First-principles data

crystal, space group, system, method, remark, result
YAG (Y3Al5O12), Ia-3d, interstitial Ta atom (Ta_{i}), r²SCAN, the spin is unsure; a lower state may be missing, "number of unpaired electrons in the +5 charge state 0.0; number of unpaired electrons in the +4 charge state 1; number of unpaired electrons in the +3 charge state 0.0; number of unpaired electrons in the +2 charge state 1; number of unpaired electrons in the -1 charge state 0.0; local magnetic moment on the Ta atom in charge state +4, within its PAW sphere 0.61 Bohr magnetons"
ZrO2 (zirconium oxide), P4_2/nmc, Ce on the Zr site (Ce_{Zr}), r²SCAN, -, "number of unpaired electrons in the +2 charge state 0.0; number of unpaired electrons in the 0 charge state 0.0; number of unpaired electrons in the -1 charge state 1; local magnetic moment on the Ce atom in charge state -1, within its PAW sphere 0.91 Bohr magnetons"
monoclinic HfO2, P21/c, interstitial Co, r²SCAN, a lower state may be missing, "number of unpaired electrons in the +4 charge state 3; number of unpaired electrons in the +3 charge state 2; number of unpaired electrons in the +2 charge state 1; number of unpaired electrons in the 0 charge state 1; number of unpaired electrons in the -1 charge state 0.0; local magnetic moment on the Co atom in charge state +4, within its PAW sphere 2.08 Bohr magnetons"
corundum (Al2O3), -, Cu on the Al site (Cu_{Al}), r²SCAN, the spin is unsure, "number of unpaired electrons in the +2 charge state 0.0; number of unpaired electrons in the +1 charge state 1; number of unpaired electrons in the 0 charge state 2; number of unpaired electrons in the -1 charge state 1; number of unpaired electrons in the -2 charge state 0.0; local magnetic moment on the Cu atom in charge state +1, within its PAW sphere 0.50 Bohr magnetons"
ScAl7N8 (scandium aluminum nitride), Cm, "interstitial O atom (O_{i}), alloy with an ordered atomic arrangement", r²SCAN, the spin is unsure; a lower state may be missing, "number of unpaired electrons in the +2 charge state 2; number of unpaired electrons in the +1 charge state 1; number of unpaired electrons in the 0 charge state 0.0; number of unpaired electrons in the -2 charge state 0.0; local magnetic moment on the O atom in charge state +2, within its PAW sphere 0.28 Bohr magnetons; local magnetic moment on the O atom in charge state +1, within its PAW sphere 0.09 Bohr magnetons"
MgO, Fm-3m, C on Mg's site, r²SCAN, the spin is unsure, "number of unpaired electrons in the +2 charge state 0.0; number of unpaired electrons in the +1 charge state 1; number of unpaired electrons in the 0 charge state 0.0; number of unpaired electrons in the -2 charge state 2; local magnetic moment on the C atom in charge state +1, within its PAW sphere 0.47 Bohr magnetons; local magnetic moment on the C atom in charge state -2, within its PAW sphere 0.79 Bohr magnetons"
InAl7N8 (indium aluminum nitride), Cm, "Ti on the Al site (Ti_{Al}), ordered compound, not a random alloy, Wyckoff site 4b, 4 × N at d_avg = 1.90 Å", r²SCAN, -, "number of unpaired electrons in the +1 charge state 0.0; number of unpaired electrons in the 0 charge state 1; local magnetic moment on the Ti atom in charge state 0, within its PAW sphere 0.85 Bohr magnetons"
α-AlF3, R-3c, Zr on the Al site (Zr_{Al}), r²SCAN, the spin is unsure, "number of unpaired electrons in the +1 charge state 0.0; number of unpaired electrons in the 0 charge state 1; number of unpaired electrons in the -1 charge state 0.0; local magnetic moment on the Zr atom in charge state 0, within its PAW sphere 0.78 Bohr magnetons"
C, Fd-3m, In on C's site, r²SCAN, the spin is unsure, "number of unpaired electrons in the +1 charge state 2; number of unpaired electrons in the 0 charge state 1; number of unpaired electrons in the -1 charge state 0.0; local magnetic moment on the In atom in charge state +1, within its PAW sphere 0.32 Bohr magnetons; local magnetic moment on the In atom in charge state 0, within its PAW sphere 0.16 Bohr magnetons"
ZnTe (zinc telluride), -, B on the Te site (B_{Te}), r²SCAN+rVV10, the spin is unsure, "number of unpaired electrons in the -2 charge state 1; number of unpaired electrons in the -3 charge state 0.0; local magnetic moment on the B atom in charge state -2, within its PAW sphere 0.21 Bohr magnetons"
cubic BAs, -, interstitial Co atom (Co_{i}), r²SCAN, a lower state may be missing, "number of unpaired electrons in the +1 charge state 2; number of unpaired electrons in the 0 charge state 1; number of unpaired electrons in the -1 charge state 0.0; local magnetic moment on the Co atom in charge state +1, within its PAW sphere 1.59 Bohr magnetons; local magnetic moment on the Co atom in charge state 0, within its PAW sphere 0.92 Bohr magnetons"
alpha-quartz SiO2, P3221, interstitial Pt, r²SCAN, the spin is unsure; a lower state may be missing, "number of unpaired electrons in the +2 charge state 0.0; number of unpaired electrons in the +1 charge state 1; number of unpaired electrons in the 0 charge state 0.0; number of unpaired electrons in the -2 charge state 0.0; local magnetic moment on the Pt atom in charge state +1, within its PAW sphere 0.76 Bohr magnetons"